Calculations on HfSn$_{2}$SiO$_{8}$ (space group Cmm2, no. 35) (-1.5% uniaxial strain along [010]) with DFT (LDA) yield a mean electron mass of 0.32 electron masses. With DFT (LDA), we obtain for magnesium metavanadate (space group C2/m, no. 12) a mean electron mass of 2.60 electron masses. With DFT (PBEsol), we obtain for YLuAl2O6 (space group P-3m1, No. 164) (+1% biaxial strain in the (10-10) plane) a mean electron mass of 0.38 electron masses. With DFT (PBEsol), we obtain for ordered ZrS$_{1.5}$Se$_{0.5}$ (space group P3m1, no. 156) a mean electron mass of 0.53 electron masses. With DFT (PBE), we obtain for monoclinic sodium hydroxide (space group P2$_{1}$/m, no. 11) a mean electron mass of 0.47 electron masses. Calculations on GaAl$_{3}$B$_{2}$N$_{6}$ (space group P3m1, no. 156) with TPSS yield a mean electron mass of 0.43 electron masses. With DFT (LDA), we obtain for ilmenite-type magnesium metastannate a mean electron mass of 0.30 electron masses. Calculations on a 2D form of CPH$_{6}$F with PBE+D2 yield a mean electron mass of 0.88 electron masses. With DFT (PBE), we obtain for Sr$_{2}$HfTiO$_{6}$ (space group I4/m, no. 87) (remark: doubtful) a mean electron mass of 0.79 electron masses. Calculations on Zn2Cd2SeTe3 (space group R3m) with rev-vdW-DF2 yield a mean electron mass of 0.05 electron masses. Calculations on cubic SnTiO3 (space group Pm-3m) with RPBE (remark: doubtful) yield a mean electron mass of 0.65 electron masses. Calculations on ordered Cd$_{0.5}$Zn$_{0.5}$S (space group P3m1, no. 156) with PBEsol+D3 yield a mean electron mass of 0.14 electron masses. Calculations on MgHgIn$_{4}$S$_{8}$ (space group F$\bar{4}$3m, no. 216) with GLLB-SC yield a mean electron mass of 0.13 electron masses. Calculations on InGa2AlO6 (space group R3) (+1.5% uniaxial strain along [0001], other dimensions held) with DFT (PBEsol) yield a mean electron mass of 0.24 electron masses. With DFT (PBE), we obtain for ordered Ge$_{1.5}$Si$_{1.5}$N$_{4}$ (space group C2, no. 5) (-1% biaxial strain in the (100) plane) a mean electron mass of 0.41 electron masses. Calculations on MgGeO$_{2}$ (space group P4mm, no. 99) with vdW-DF-cx yield a mean electron mass of 0.82 electron masses. Calculations on ordered Ge$_{0.75}$Si$_{0.25}$O$_{2}$ (space group R$\bar{3}$, no. 148) (+2.4% biaxial strain in the (0001) plane) with DFT (PBE) yield a mean electron mass of 0.18 electron masses. With DFT (PBE), we obtain for monoclinic thallium zinc titanium sulfide (Tl2ZnTiS4) (space group C2/m, no. 12) (remark: doubtful) a mean electron mass of 0.59 electron masses. Calculations on Hf2ZrS5Se (space group P3m1) (+1.5% biaxial strain in the (0001) plane) with PBE+D3(BJ) yield a mean electron mass of 0.73 electron masses. With DFT (r2SCAN), we obtain for Na2MoO4 (space group Fd-3m) a mean electron mass of 5.12 electron masses. With SCAN, we obtain for K4ZnP2 (space group R-3m) a mean electron mass of 0.29 electron masses. With rVV10, we obtain for ordered Ge$_{0.3}$Si$_{0.7}$ (space group Imm2, no. 44) a mean electron mass of 0.25 electron masses. Calculations on SrSnTi2O6 (space group Amm2) with DFT (PBE) yield a mean electron mass of 0.93 electron masses. With DFT (PBEsol), we obtain for pyrochlore Lu2Hf2O7 (space group Fd-3m) a mean electron mass of 0.50 electron masses. Calculations on HfZrGe2O8 (space group I-4) with DFT (PBEsol) yield a mean electron mass of 0.83 electron masses. Calculations on Ca$_{4}$GeN$_{4}$ (space group P2$_{1}$/c, no. 14) (-1.5% biaxial strain in the (010) plane) with r2SCAN+D3(BJ)-ATM yield a mean electron mass of 0.39 electron masses. Experimentally, unstrained In2O3 (Ia-3) has an electron mass of 0.3 m_e (density-of-states). Calculations on indium oxide (space group C2/m, no. 12) (-2% biaxial strain in the (100) plane) with DFT (PBEsol) yield a mean electron mass of 0.15 electron masses. Calculations on CuCo4AlSe8 (space group F-43m) with GLLB-SC yield a mean electron mass of 0.41 electron masses. Calculations on GePbC$_{2}$ (space group P$\bar{6}$m2, no. 187) with DFT (LDA) yield a mean electron mass of 0.16 electron masses. Calculations on ScPb$_{2}$TaO$_{6}$ (space group C2/m, no. 12) with DFT (PBEsol) yield a mean electron mass of 0.30 electron masses. With DFT (r2SCAN), we obtain for InAlSb2 (space group P-4m2) (+2.4% uniaxial strain along [001]) a mean electron mass of 0.06 electron masses. Calculations on α-magnesium hydride (at 4 GPa) with DFT (PBE) yield a mean electron mass of 0.50 electron masses.